First-principles data

LDA predicts that cubic NbO3Sr has a theoretical band gap of 0.00 eV.